Formula  Symmetry  Functional  Result
BaTa2O3(AsO4)2  R-3m  r²SCAN  effective mass of holes in the a–b plane 3.7 mₑ; hole mass parallel to the c-axis 3.1 mₑ
LaSe$_{2}$F  #6  r2SCAN+rVV10  m*$_{h}$,b 0.36 mₑ; hole mass 17° off the c-axis 1.1 mₑ; hole eff. mass (17° from bc-plane normal) 1.7 mₑ
Zr3TiF15  C2/c  r2SCAN+U  hole mass parallel to the c-axis 11 mₑ
V$_{2}$Ta$_{2}$BaO$_{11}$  #166  r²SCAN  effective mass of holes in the a–b plane 1.6 mₑ
LiTcO2F4  P-421m  r2SCAN+rVV10  effective mass of holes in the a–b plane 40 mₑ; hole mass parallel to the c-axis 41 mₑ
BaIn$_{2}$P$_{4}$O$_{14}$  #15  r²SCAN  hole effective mass at 15° from the a axis 4.3 mₑ; m*$_{h}$,b 5.4 mₑ; hole effective mass at 15° from the c* axis 17 mₑ
Mn$_{4}$Si$_{7}$  #116  r²SCAN  effective mass of holes in the a–b plane 3.5 mₑ; hole mass parallel to the c-axis 4.6 mₑ
Ce$_{2}$Li$_{2}$O$_{2}$TeSe  #99  r²SCAN  effective mass of holes in the a–b plane 16 mₑ